Calculated properties

formula & case & functional & remark & number of cleaved back bonds in the supercell \\
\hline
(-111) surface of monoclinic HfO2, bare at first, then loaded with 3.1 HF per nm² & 1.31 nm² slab cell & r2SCAN+rVV10 & a rebuilt layer, which a real surface needn't reach & 1 \\